- HgZn4Te4S [I-4]: GGA-PBEsol (remark: doubtful) average high-frequency dielectric constant 9.717, mean long-wavelength refractive index 3.117
- cubic PdFe3C [Pm-3m, No. 221]: N12 (remark: without LO-TO splitting) highest-frequency Γ mode without LO–TO splitting 666 cm^-1
- orthorhombic SnBePAs [I212121, No. 24]: optPBE-vdW electron effective mass 0.32 m₀
- rhombohedral AlNi2Fe2 [R-3m, No. 166]: HSE (remark: doubtful: the k-mesh, or the interpolation on it, may be too coarse; without LO-TO splitting) highest-frequency Γ mode without LO–TO splitting 319 cm^-1